Computed values

A (001) slab of Ti<sub>3</sub>Nb<sub>2</sub>N<sub>5</sub> [#71] (slab thickness = 22.8 Å) was studied in r2SCAN+rVV10, where its density of states within about 0.2 eV of the Fermi level equals 0.446 states/eV per atom.
Within PET-OMAD-S (machine-learned potential), V<sub>Ga</sub><sup>×</sup> in theta-CuGa<sub>2</sub> (Ga-rich case, periodic cell with 24 atoms) is found to have a defect formation energy of 0.83 eV.
Within DFT-PBEsol, the (110) surface of LiCuO [I4/mmm] (18.1 Å film) (remark: doubtful: it includes the strain energy of another functional's geometry) is found to have a surface energy of 0.42 J/m2.
Within DFT-PBE, a (001) slab of MnP-type RhGe (slab thickness = 9.7 Å) is found to have a density of states within about 0.2 eV of the Fermi level of 0.531 states/eV per atom.
Within DFT-PBEsol, a (110) film of AlAs (about 8 Å thick) is found to have a lattice constant a of 4.020 Å, a lattice constant b of 5.685 Å, a mean distance to the nearest neighbour of 2.439 Å and a height between the outermost atoms of 6.525 Å.
A (10-10) slab of VTaC<sub>2</sub> [#166] (slab thickness = 5.3 Å) was studied in DFT-PBE, where its mean distance to the nearest neighbour equals 1.969 Å, its distance between the film's outermost nuclei equals 4.248 Å and its shortest distance between two atoms equals 1.895 Å.
The (11-20) surface of Cr2NCl [P3m1] (4.7 Å film) was studied in DFT-PBE (remark: doubtful), where its electron affinity equals 4.47 eV.
Cu<sub>2</sub>CdSnO<sub>4</sub> [#149] was studied in DFT-PBE (remark: doubtful), where its density of states within about 0.4 eV of the Fermi level equals 0.173 states/eV per atom.
Within PW91, ramsdellite MnO<sub>2</sub> (remark: not the ground state) is found to have a net moment of 1.00 μB/atom.
A (010) slab of CoAgCu<sub>3</sub> [#44] (slab thickness = 3.6 Å) was studied in DFT-PBEsol, where its density of states within about 0.2 eV of the Fermi level equals 0.987 states/eV per atom, its spin polarisation near the Fermi level equals -64.26 % and its largest spin moment on one atom equals 1.778 μB.
Within DFT-PBEsol, a two-dimensional structure of Cr<sub>2</sub>SeTe [#99] (layer number N = 1) (remark: doubtful) is found to have a net moment of 0.18 μB/atom.
A neutral Sn vacancy (next to 2 S and 4 Se) in a sheet of SnSSe (27-atom cell, from the pure elements) was studied in PET-OMat-S (machine-learned potential), where its defect formation energy equals 3.47 eV.
A (0001) slab of Sc<sub>2</sub>O<sub>3</sub> [#167] (slab thickness = 7.2 Å) was studied in DFT-PBE, where its surface energy equals 1.12 J/m2.
Within DFT-PBEsol, a neutral In-on-P antisite in In3PAs2 [I-4m2] (under -1.5% of biaxial strain in the (001) plane, 30-atom cell) is found to have a calculated gap between filled and empty levels of 0.000 eV.
A (10-10) slab of Al<sub>2</sub>S<sub>3</sub> [#167] (slab thickness = 5.2 Å) was studied in PET-OMat-S (machine-learned potential), where its surface energy equals 0.15 J/m2.
V<sub>Ge</sub><sup>×</sup> in Si<sub>7</sub>Ge [#8] (32-atom host supercell) was studied in PBE0@PBE, where its calculated widest gap near the Fermi level equals 1.828 eV and its calculated gap between filled and empty levels equals 1.828 eV.
Within DFT-PBEsol, a (110) slab of Cu<sub>2</sub>InAl<sub>3</sub> [#42] (slab thickness = 6.5 Å) (remark: doubtful) is found to have a density of states within about 0.2 eV of the Fermi level of 0.305 states/eV per atom.
A (0001) slab of hcp Ag (slab thickness = 7.0 Å) was studied in DFT-PBEsol (remark: doubtful: the k-mesh, or the interpolation on it, may be too coarse), where its work function equals 4.73 eV. When Ag (Fm-3m) is measured, the work function is 4.52 eV.
Within revPBE, a (110) slab of B3 MgO (slab thickness = 21.2 Å) is found to have an electron affinity of 2.22 eV. Experimentally, MgO (Fm-3m) has an electron affinity of 1.2 eV.
Within PBE+D3(BJ), a nanosheet of Br2 Cd1 Cl2 Mg1 [Cm] (1 layer) is found to have a mean distance to the nearest neighbour of 2.600 Å, a height between the outermost atoms of 3.179 Å, a lattice constant a of 3.814 Å and a lattice constant b of 6.619 Å.
Within DFT (LDA), a sheet of GaTe [R3m] (1 layer) (remark: doubtful: it includes the strain energy of another functional's geometry) is found to have a cleavage energy of 0.17 J/m2.
VC [#71] was studied in DFT-PBEsol, where its density of states within about 0.4 eV of the Fermi level equals 0.542 states/eV per atom, its Drude plasma energy (mean over directions) equals 6.236 eV and its resistivity times mean free path, ρλ (mean over directions) equals 6.329 10⁻¹⁶ Ω m².
Within DFT-PBEsol, the (100) surface of Fe3Co [Pmma] (4.0 Å film) is found to have a net moment of 2.44 μB/atom.
Within DFT-PBEsol, V<sub>Ge</sub><sup>×</sup> (site 4 of 4) in Ge<sub>2</sub>Si<sub>3</sub> [#44] (Ge-rich case, periodic cell with 30 atoms) (remark: doubtful: it includes the strain energy of another functional's geometry) is found to have a defect formation energy of 3.22 eV.